Simulation summary

DFT-r2SCAN predicts that Ge and Ni on each other's sites in Ni5Ge3 (C2/c) (charge: 0) has a formation energy of a close antisite pair of 2.14 eV.
DFT-r2SCAN predicts that Al/Ca site exchange in Al14Ca11O32 (C2) (charge: 0) has a formation energy of a close antisite pair of 2.67 eV.